First-principles data

DFT-PBEsol gives Au9Cd3Sn2Pb [#146] (remark: doubtful: the cell and its end members may not have kept one structure) an energy of mixing from Au3CdPb and Au3CdSn in the P3m1 structure of -2.146 meV/atom.